{"compound": "Sr2FeAlO6", "space_group": "Fm-3m", "method": "r2SCAN+U", "net spin moment [Bohr magnetons per atom]": 0.00}